Computed values

formula  symmetry  functional  formation energy [eV/atom]
Al3BiO6  R3  SevenNet-0 (machine-learned potential)  -2.47